Simulation summary

AM05 run on InVTi (I4mm) (remark: doubtful: it includes the strain energy of another functional's geometry) finished: E_mix (ref. V2In and Ti2In, both I4/mmm) = 70.47 meV per atom